We ran RPBE//rev-vdW-DF2 on SiH3Cl* dissociation to SiH2Cl* + H* on the Ru/Si termination of CsCl-type RuSi(110), Si-precovered at 14.4 nm⁻² (slab area 0.97 × 10⁻¹⁴ cm² per cell) (remark: the surface itself rearranges) and found that its reverse reaction barrier with respect to separately adsorbed products is 1.30 eV.
We ran r2SCAN+rVV10//rev-vdW-DF2 on the reaction of adsorbed CH3CH2OH with adsorbed O to give adsorbed CH3CH2O and adsorbed OH on Ru(0001) pre-covered with 9.8 O atoms per nm² (slab area 1.02 × 10⁻¹⁴ cm² per cell) (remark: the same calculation in rev-vdW-DF2 missed its lab check on clean surfaces' barriers) and found that its reverse reaction barrier with respect to separately adsorbed products is 0.19 eV and its difference in gas-referenced transition-state energy between the covered and clean surfaces (covered − clean) is 0.43 eV.